DFT results

- TaW in Fd-3m, Mg_i: DFT-r2SCAN excess volume of the cell with one added Mg atom over the pristine cell 24.9 Å^3, change in total magnetization of the cell upon insertion of one Mg atom 0.00 μB